Computed values

1. orthorhombic Ag-Co-In-Bi compound AgCoIn2Bi2 [No. 22]: PBEsol net magnetic moment μ 0.07 μ_B/atom